WC gives Al₂NP [P4̄m2, no. 115] a hole mass (harmonic mean over directions) of 0.481 m_e.
PBEsol gives CoFeSi₄ [R3̄m, no. 166] ((0001)-plane biaxial strain: -1.2%) a strain normal to the (0001) plane of 1.409 %.
PET-OMAD-S (machine-learned potential) predicts that Sn₃Si₂C₃ [Amm2, no. 38] has a volume of 17.6 Å³/atom.
PBE predicts that sodium tetrafluoroantimonate [R3̄m, no. 166] (remark: without LO-TO splitting) has a top optical phonon of 417 cm-1.